Computed values

Formula, Symmetry, Case, Method, Result
CaTiGeO5, C2/c, "(100) surface, ending in O over O and CaTiGeO", r2SCAN meta-GGA, outer atoms move out from slab middle (O) -0.15 Å
CaAl₁₂Si₄O₂₇ (10-10) surface, P-3, "O-terminated, with AlO, O and O beneath", r2SCAN meta-GGA, outer atoms move out from slab middle (O) -1.35 Å
α-arsenic(III) telluride (100) surface, C2/m, "Te-terminated, with As beneath", r2SCAN+rVV10, outer atoms move out from slab middle (Te) -0.03 Å
sodium hexahydroxostannate(IV) (Na₂Sn(OH)₆), R-3, "(0001) surface plane, terminated by 3 H, with 3 O beneath", r2SCAN+rVV10, outer atoms move out from slab middle (H) -0.23 Å
Sr₂GaAsSe₅ (100) surface, Cmc2₁, "Sr₂GaAsSe₅-terminated, with Sr₂GaAsSe₅ beneath", r2SCAN+rVV10, outer atoms move out from slab middle (Sr) -0.15 Å; outer atoms move out from slab middle (As) -0.36 Å; outer atoms move out from slab middle (Ga) -0.42 Å
Y₂Ni₂In (100) surface, P4/mbm, "Y-terminated, with Ni beneath", r2SCAN meta-GGA, outer atoms move out from slab middle (Y) -0.12 Å
niobium sesquioxide (Nb₂O₃), R-3, "(10-11) surface plane, O-terminated, with O and 2 Nb beneath", r2SCAN meta-GGA, outer atoms move out from slab middle (O) -0.09 Å
K₂NaFeO₃ (101) surface, Cmme, "KFe-terminated, with 2 O beneath", r2SCAN+U, outer atoms move out from slab middle (Fe) -0.27 Å; outer atoms move out from slab middle (K) -0.18 Å
potassium scandium double molybdate (KScMo₂O₈), P-3m1, "(0001) surface plane, terminated by a half-occupied layer of KO₂, with Mo beneath", r2SCAN meta-GGA, outer atoms move out from slab middle (O) -0.02 Å; outer atoms move out from slab middle (K) -0.10 Å
CuAuSn (110) surface, I4/mmm, "terminated by a half-occupied layer of Cu, with AuSn beneath", r2SCAN meta-GGA, outer atoms move out from slab middle (Cu) -0.57 Å
Y6RhTe2, Pnma, "(101) surface, ending in Y over half a plane of Y, Rh, Y, Te and Y", r2SCAN+rVV10, outer atoms move out from slab middle (Y) -0.32 Å
ZrNi₄Ag (110) surface, F-43m, "terminated by a half-occupied layer of Ni, with ZrNi₂Ag beneath", r2SCAN meta-GGA, outer atoms move out from slab middle (Ni) -0.17 Å